Computed values

Calculations on an As(Si) center in MgCu2SiS4 (space group Pmn21) (1 in 4) with GGA-PBEsol (remark: doubtful: the moment doesn't fit the electron count, so bands are partly filled on this k-mesh) yield a net spin magnetization integrated over the cell of 0.665 μB and a maximum atom-resolved spin moment of 0.073 μB.
With GGA-PBEsol, we obtain for a N(O) center (next to 1 H and 1 P) in ferroelectric RDP (RDP) (1 in 16) (remark: doubtful: the cell isn't fully relaxed) a net spin magnetization integrated over the cell of 1 μB and a maximum atom-resolved spin moment of 0.277 μB.
With GGA-PBEsol, we obtain for vanadium incorporated on the Zr sublattice in a sheet of ZrTiI4 (1 in 6) a net spin magnetization integrated over the cell of 3 μB and a maximum atom-resolved spin moment of 2.283 μB.
Calculations on a neutral Sc vacancy (4-fold site) in Sc4GeO8 (space group C2/m) (26-atom cell) with r²SCAN (remark: doubtful) yield a net spin magnetization integrated over the cell of 1 μB and a maximum atom-resolved spin moment of 0.817 μB.
Calculations on Pt substituting for In in CuAu-ordered CuInS2 (space group P-4m2) (1 in 8) with r²SCAN (remark: doubtful: the moment doesn't fit the electron count, so bands are partly filled on this k-mesh) yield a net spin magnetization integrated over the cell of 1.889 μB and a maximum atom-resolved spin moment of 0.644 μB.
Calculations on a neutral P vacancy (site 6 of 8) in In2Ga5AlP8 (space group P3m1) (48-atom cell) with r²SCAN (remark: doubtful) yield a net spin magnetization integrated over the cell of 1 μB.
With LDA, we obtain for a Bi(Ge) center in Sr2ZrGeO6 (space group Fm-3m) (1 in 4) (remark: doubtful: the cell's symmetry or starting geometry may have kept it from a lower structure) a net spin magnetization integrated over the cell of 0.383 μB and a maximum atom-resolved spin moment of 0.103 μB.
With r²SCAN, we obtain for a Mo(La) center in fergusonite lanthanum niobate (space group C2/c) (1 in 4) a net spin magnetization integrated over the cell of 3 μB.